DFT results

Compound	Symmetry	Case	Functional	EA [eV]
Ga2AlP2Sb	-	(11-20) surface slab, slab thickness of about 8 Å, surface indexed in the ordered cell	HSE06@PBE	3.88
InGa2Al2Sb5 (indium gallium aluminum antimonide)	R3m, #160	(11-20) surface plane, 4.4 Å slab	PBE	3.73
(11-20) ordered Ga0.5Sc0.5N surface	R3m, #160	9.9 Å slab	r²SCAN	2.33
TaNO	C2/m	(100) surface, 18.6 Å film	MS2	4.59